Simulation summary

Compound & Symmetry & Method & Result & expt. \\
\hline
Fe4Ga4B & P4/mcc & DFT (r2SCAN) & ρ 6.85 g/cm³; energy above the lowest-energy combination of other phases 108 meV per atom; atomisation energy per atom 4.07 eV atom⁻¹; total DOS at the Fermi energy 0.38 per eV per atom & - \\
Al2CO & Pna21 & DFT (r2SCAN) & ρ 3.06 g/cm³; energy above the lowest-energy combination of other phases 82 meV per atom; atomisation energy per atom 5.84 eV atom⁻¹ & Al2CO (wurtzite type, P63mc): density = 3.09 g/cm³ (X-ray density, x-ray diffraction) \\
rhombohedral Co$_{9}$Sn$_{4}$Ge$_{7}$ & R-3m & DFT (r2SCAN) & ρ 7.68 g/cm³; atomisation energy per atom 4.10 eV atom⁻¹; total DOS at the Fermi energy 0.44 per eV per atom & - \\
orthorhombic ThPdSn & Pnma & DFT (LDA) & ρ 11.31 g/cm³; energy above the lowest-energy combination of other phases 39 meV per atom; total DOS at the Fermi energy 0.63 per eV per atom & - \\
Ac5RuS4 & C2/m & DFT (r2SCAN) & ρ 7.74 g/cm³; energy above the lowest-energy combination of other phases 23 meV per atom; atomisation energy per atom 5.42 eV atom⁻¹; total DOS at the Fermi energy 0.53 per eV per atom & - \\
rhombohedral BeNiO$_{3}$ & R-3 & r2SCAN+rVV10 & ρ 4.77 g/cm³; energy above the lowest-energy combination of other phases 178 meV per atom; atomisation energy per atom 5.05 eV atom⁻¹ & - \\
orthorhombic Zn$_{2}$Al$_{3}$Sb$_{3}$Te$_{2}$ & Cmc2$_{1}$ & r2SCAN+rVV10 & ρ 4.80 g/cm³; energy above the lowest-energy combination of other phases 16 meV per atom; atomisation energy per atom 3.14 eV atom⁻¹ & - \\
Bi3Mo4O16 & Cc & DFT (r2SCAN) & ρ 6.74 g/cm³; atomisation energy per atom 5.11 eV atom⁻¹; total DOS at the Fermi energy 0.129 per eV per atom & - \\
monoclinic BeCdZn$_{2}$P$_{8}$ & C2 & r2SCAN+rVV10 & ρ 3.55 g/cm³; energy above the lowest-energy combination of other phases 29 meV per atom; atomisation energy per atom 3.35 eV atom⁻¹ & - \\
Ca2PdC6 & P-6m2 & DFT (r2SCAN) & ρ 3.31 g/cm³; energy above the lowest-energy combination of other phases 77 meV per atom; atomisation energy per atom 6.15 eV atom⁻¹; total DOS at the Fermi energy 0.31 per eV per atom & - \\
orthorhombic CsRuIr$_{2}$O$_{6}$ & Cmcm & DFT (r2SCAN) & ρ 6.85 g/cm³; energy above the lowest-energy combination of other phases 105 meV per atom; atomisation energy per atom 4.86 eV atom⁻¹; total DOS at the Fermi energy 0.39 per eV per atom & - \\
triclinic Na$_{8}$Mg$_{9}$Al$_{6}$SiP$_{16}$ & P1 & HSEsol & ρ 2.21 g/cm³; energy above the lowest-energy combination of other phases -23 meV per atom & - \\
triclinic CuGa$_{3}$TeS$_{4}$ & P1 & DFT (r2SCAN) & ρ 4.41 g/cm³; energy above the lowest-energy combination of other phases 37 meV per atom; atomisation energy per atom 3.60 eV atom⁻¹ & - \\
orthorhombic ScZrW$_{2}$MoC$_{5}$ & Pmn2$_{1}$ & DFT (r2SCAN) & ρ 9.92 g/cm³; total DOS at the Fermi energy 0.38 per eV per atom & - \\
Hf5Ru3 & P4/mmm & DFT (r2SCAN) & ρ 13.78 g/cm³; energy above the lowest-energy combination of other phases 45 meV per atom; atomisation energy per atom 6.94 eV atom⁻¹; total DOS at the Fermi energy 0.61 per eV per atom & - \\
CsC5 & C2/c & r2SCAN+rVV10 & ρ 4.09 g/cm³; atomisation energy per atom 6.61 eV atom⁻¹; total DOS at the Fermi energy 0.219 per eV per atom & - \\
SmSe₂S & Cmcm & r2SCAN+rVV10 & ρ 6.21 g/cm³; energy above the lowest-energy combination of other phases -12 meV per atom; total DOS at the Fermi energy 0.16 per eV per atom & - \\
tetragonal W$_{2}$Si & P4/nmm & DFT (r2SCAN) & ρ 14.89 g/cm³; energy above the lowest-energy combination of other phases 8 meV per atom; total DOS at the Fermi energy 0.23 per eV per atom & - \\
trigonal Ti$_{3}$Ag$_{4}$C$_{2}$ & P-3m1 & DFT (r2SCAN) & ρ 7.62 g/cm³; energy above the lowest-energy combination of other phases 25 meV per atom; atomisation energy per atom 5.01 eV atom⁻¹; total DOS at the Fermi energy 0.36 per eV per atom & - \\
CsIn2Sb3 & Pm & r2SCAN+rVV10 & ρ 5.12 g/cm³; energy above the lowest-energy combination of other phases 60 meV per atom; atomisation energy per atom 2.73 eV atom⁻¹; total DOS at the Fermi energy 0.08 per eV per atom & - \\
trigonal LiNb$_{6}$In$_{2}$B$_{3}$Bi$_{2}$ & P-3m1 & DFT (r2SCAN) & ρ 8.35 g/cm³; energy above the lowest-energy combination of other phases 80 meV per atom; atomisation energy per atom 5.26 eV atom⁻¹; total DOS at the Fermi energy 0.47 per eV per atom & - \\
rhombohedral Ca$_{16}$Bi$_{12}$Sc$_{15}$NbS$_{20}$ & R3m & r2SCAN+rVV10 & ρ 5.04 g/cm³; energy above the lowest-energy combination of other phases 66 meV per atom; atomisation energy per atom 4.82 eV atom⁻¹; total DOS at the Fermi energy 0.18 per eV per atom & - \\
triclinic Cs$_{2}$W$_{2}$O$_{7}$ & P-1 & r2SCAN+U+rVV10 & ρ 6.67 g/cm³; energy above the lowest-energy combination of other phases 8 meV per atom & - \\
cubic Ca$_{2}$Si & Fm-3m & DFT (r2SCAN) & ρ 1.96 g/cm³; energy above the lowest-energy combination of other phases -44 meV per atom; atomisation energy per atom 3.50 eV atom⁻¹ & Ca2Si (PbCl2 type, Pnma): density = 2.17 g/cm³ \\